Computed values

Task: estimate the MACE-MPA-0 (machine-learned potential) result for CuCo3 [P3m1, No. 156].
Answer: formation energy per atom 0.04 eV/atom

Task: estimate the r2SCAN+D3(BJ) result for In5NP3As [Cm].
Answer: cell volume per atom 23.5 Å³/atom